Crystal & Case & Functional & Remark & Result \\
\hline
gaseous MoOCl2(NHMe2) & name: dichloro(dimethylamine)oxomolybdenum & ωB97M-V//ωB97X-D3(BJ) & not checked against measurements; a ground state's spin is unsure & IE_ad 7.31 eV \\
gaseous TiClBr & name: bromochlorotitanium & CCSD(T)//ωB97X-D3(BJ) & not checked against measurements & IE_ad 8.04 eV; EA_v 1.37 eV \\